First-principles data

crystal, space group, theory, result
monoclinic CaAc2CoO6, No. 14, r2SCAN+U, ΔE_f -2.87 eV per atom
tetragonal Fr2CuCl5, No. 107, r2SCAN+rVV10, Cu–Cl nearest-neighbor distance 2.21 Å; Fr–Cl nearest-neighbor distance 3.59 Å
monoclinic Ag2Au8Al, No. 12, r2SCAN meta-GGA, electric field gradient V_zz at Ag -0.76 ×10²¹ V/m²; electric field gradient asymmetry η at the silver nucleus 0.63; electric field gradient V_zz at Al 0.59 ×10²¹ V/m²; electric field gradient asymmetry η at the aluminum nucleus 0.98; unsigned quadrupole coupling constant (QCC) of Al 2.09 MHz; highest pure quadrupole resonance frequency of aluminum 0.556 MHz
tetragonal Ag4GeO5, No. 79, r2SCAN meta-GGA, valence-band separation E_v1 − E_v2 0.00 eV
Pd6Cu5Bi, Cmmm, r2SCAN meta-GGA, Pd 4d orbital occupancy per atom 9.4; Pd 4d-band center vs. E_F (occupied states) -2.86 eV; Cu 3d orbital occupancy per atom 9.8; Cu 3d-band center vs. E_F (occupied states) -2.23 eV; Bi 6s orbital occupancy per atom 1.7; Bi 6s-band center vs. E_F (occupied states) -11.66 eV
tetragonal SmOs4B4, No. 86, r2SCAN meta-GGA, volume-normalized absorption cross section of a small nanosphere in water (400–700 nm) 8.7 μm²/μm³; volume-normalized absorption cross section of a small nanosphere in water (700–1350 nm) 3.5 μm²/μm³
tetragonal Pd5InGe, No. 123, r2SCAN meta-GGA, ΔE_f -0.52 eV per atom
monoclinic Pb2Cd3(SeO3)4I2, No. 13, r2SCAN meta-GGA, m_e* 0.54 mₑ